{"compound": "(101) face of α-cristobalite (SiO2) bearing 4.9 single silanols (≡Si–OH) per square nanometre", "system": "reaction Si-O-H* + SiCl4 → Si-O-SiCl3* + HCl (next cycle's ligand exchange; following O-H* + SiCl4 → O-SiCl3* + HCl and then O-SiCl3* + H2O → O-SiCl2(OH)* + HCl and then O-SiCl2(OH)* + H2O → O-SiCl(OH)2* + HCl and then O-SiCl(OH)2* + H2O → O-Si(OH)3* + HCl; the grafted Si is bonded to one O of the surface), periodic cell with a 1.63 nm² cross section", "method": "HSE06-D3(BJ)//r²SCAN+rVV10 with a ωB97M-V cluster correction", "remark": "not checked against measurements", "adsorption energy before reaction (negative if bound) [eV]": -0.51, "reaction energy (from the separated reactants to the separated products) [eV]": -0.28, "reaction energy (from the separated reactants to the adsorbed products, before desorption) [eV]": -0.63, "desorption energy of the gaseous product [eV]": 0.35}